r²SCANh run on Ba2ZnN2 [I4/mmm] finished: E_f = -0.59 eV atom⁻¹
r2SCAN meta-GGA run on ordered Mg0.5Cd0.5SnP2 [I-4] finished: E_f = -0.30 eV atom⁻¹
r2SCAN meta-GGA run on VZn2 [I4/mmm] finished: bulk modulus B = 111 GPa
r2SCAN meta-GGA run on ordered Mn5Sn1.5Si1.5(11-22) [P-62m] finished: E_surf = 0.99 J/m^2
r2SCAN meta-GGA run on Ti4N5(001) [I4/m] (remark: on (001), with the saddle 0.51 eV below the gas) finished: r2SCAN activation energy for H2O dissociation from the gas phase = 0.00 eV
r2SCAN meta-GGA run on Sc4As2O [I4/mmm] finished: G = 58 GPa, Young's modulus of elasticity = 147 GPa
r²SCAN+rVV10 run on Bi8MoAs7S24 [P1] finished: E_f = -0.28 eV atom⁻¹
r²SCAN+rVV10 run on YPd3Al2 [Imma] finished: volume per atom = 17.2 Å³ per atom
r²SCAN+rVV10 run on CaGa2Te4 [I422] finished: magnetic moment per atom = 0.00 μB/atom
HSE06+D3 run on Sn2Te3 [R-3m] finished: E_f = -0.25 eV atom⁻¹
r2SCAN meta-GGA run on ZrCu2Zn(211) [Fm-3m] finished: E_surf = 1.85 J/m^2
r²SCAN+rVV10 run on Li6Ba2Mg [C2/m] finished: volume per atom = 30.9 Å³ per atom
r2SCAN meta-GGA run on W3Mo [Fm-3m] finished: magnetic moment per atom = 0.00 μB/atom
r²SCAN+rVV10 run on Hg7In32IrSe24(010) [P1] finished: E_surf = 0.42 J/m^2
r2SCAN meta-GGA run on Hf4N3 [R3m], S interstitial finished: binding energy of a single interstitial S atom = 1.63 eV, relaxation volume of one S interstitial = 12.8 Å^3, change in total magnetic moment of the cell on adding one S atom = -7.11 μ_B
r2SCAN meta-GGA run on ScMo2O6(10-1) [P21/c] finished: electron work function = 5.27 eV
r²SCAN+rVV10 run on Sc2InS [P63/mmc] finished: bulk modulus B = 84 GPa
DFT-LDA run on TiNb7 [I4/mmm] finished: D_calc = 8.55 g/cm^3, energy relative to competing phases = 15 meV/atom, Fermi-level density of states = 1.58 per eV per atom
r2SCAN meta-GGA run on InTa2Se2S2 [Imm2] finished: volume per atom = 23.1 Å³ per atom
r2SCAN meta-GGA run on Zr5Al3C [P63/mcm], B interstitial finished: binding energy of a single interstitial B atom = -0.13 eV, relaxation volume of one B interstitial = 5.1 Å^3, change in total magnetic moment of the cell on adding one B atom = 0.00 μ_B
r²SCAN+D4 run on TbBiTe3 [R3m] finished: formation energy of a surface Te vacancy = 0.85 eV
r2SCAN meta-GGA run on Ta4NbGe3(213) [I4/mcm] finished: E_surf = 2.02 J/m^2
r2SCAN meta-GGA run on TbCu2Ga2 [P4/nmm] finished: E_f = -0.49 eV atom⁻¹
DFT (PBEsol) run on BaRhSb2 [Cmcm], face: (0 1 0) finished: surface energy γ of the (010) face with its energetically favored termination = 0.51 J/m^2, work function of the most stable (010) termination = 1.80 eV